Simulation summary

* C-type yttrium oxide, Hf substitutional on Y, Y site type: 6 × O at mean 2.28 Å, spin polarization 0 μB at q = +1 and 1 μB at q = 0, metastable minimum used for q = +1: r²SCAN (remark: such energies were too low in their lab check) vertical excitation energy from the defect level to the CBM, initial charge state 0 1.56 eV
* HZO in #7, defect pair of a C substitutional on O and a H interstitial defect, 1Hf+2Zr-coordinated O site (mean 2.11 Å), net spin polarization 0 μB in the +1 charge state and 1 μB in the 0 charge state: HISS (remark: a lower electronic state was found; one charge is never the lowest (negative U); such values missed their lab check) vertical excitation energy from the defect level to the CBM, initial charge state 0 5.45 eV
* cubic indium oxide, N interstitial defect, total magnetic moment 1 μB for q = +4 and 0 μB for q = +3, metastable configuration at q = +3: HISS (remark: the same atoms are lower as another defect; the host also self-traps holes; such values missed their lab check) vertical photoionization energy for hole emission from charge state +4 2.93 eV
* IGZO in #10, defect pair of Zn on the Ga site and a Ga monovacancy, no cation disorder, net spin moment per supercell 1 μB in charge state -1 and 0 μB in charge state -2: HSE06 (remark: one charge is never the lowest (negative U); the spin is unsure; the pair isn't bound at some charges; such energies were too low in their lab check) vertical excitation energy from the defect level to the CBM, initial charge state -2 2.28 eV, vertical emission energy for radiative hole capture at charge state -2 0.74 eV
* monoclinic hafnium oxide in #14, defect pair of a W substitutional on Hf and a H interstitial defect, net spin moment: 1 μB for charge -2, 0 μB for charge -3: HISS (remark: such values missed their lab check) vertical excitation energy from the defect level to the CBM, initial charge state -3 1.55 eV
* β-silicon nitride, defect pair of an Al substitutional on Si and an O substitutional on N, N site with 3 Si ligands, mean bond length 1.73 Å, net spin moment 0 μB when the charge is 0 and 1 μB when it is -1: DD-r2SCAN (remark: one charge is never the lowest (negative U); such values missed their lab check) vertical excitation energy from the defect level to the CBM, initial charge state -1 4.64 eV, vertical emission energy for radiative hole capture at charge state -1 2.32 eV